First-principles data

formula; case; functional; remark; ⁵¹V quadrupolar coupling constant [MHz]
4H-SiC; complex of substitutional P on the Si site and substitutional vanadium on the Si site, 4H polytype, charge +1, spin 1/2, on the quasi-cubic site of Si and the quasi-cubic site of Si, about C1 symmetry, nucleus: V with 4 C at 1.95 to 2.00 Å, part of the defect and with the most spin; r²SCAN on HSE06 geometries; not checked against measurements; -5.53